Calculated properties

Ge3KO9V in P-6c2, #188 by PBE+U → lattice parameter a 6.975 angstrom, unit-cell parameter c 10.05 angstrom
Si6Ta2W in C222, #21 by DFT-PBEsol → ΔH_f -0.5 eV per atom